CdAgZn2 [Fm-3m] | r2SCAN | near-Fermi-level density of states (DOS, window half-width ≈ 0.2 eV): 0.165 states/eV per atom | average band velocity magnitude at E_F: 16.79 10⁵ m/s
RhPt2Pd2Au3 [P2/m], -1% biaxial strain in the (001) plane | LDA (remark: doubtful) | magnetic moment: 0.00 μ_B/atom